With r2SCAN ΔSCF, we obtain for an In atom (neighbours O at 2.12, 2.14, 2.20 and 2.38 Å; H at 1.74 Å; nearest metal Zn at 3.10 Å; 1.74 Å from the defect) at an O vacancy holding one H (charge -1; as H on metal; the missing O was bonded to 3 In; nearest metals In at 2.1 Å, In at 2.1 Å, In at 2.2 Å, Ga at 3.3 Å and In at 3.3 Å) in amorphous InGaZnO_x (In/Ga/Zn molar ratio 2/1/2) (remark: not checked against measurements; a learned potential made the glass; metals trap two of the electrons, and in HSE06 such forms are almost never as stable as charge +1; without the cell's charged background, about 0.2 eV higher per unit of positive charge) a core-level In 3d binding-energy shift (relative to its element's mean in the defect-free film) of -0.12 eV.